Computed values

Calculations on PtSSe2Y4 (P2/m) with DFT (PBEsol) yield a density of states within about 0.4 eV of the Fermi energy of 0.536 states/eV per atom.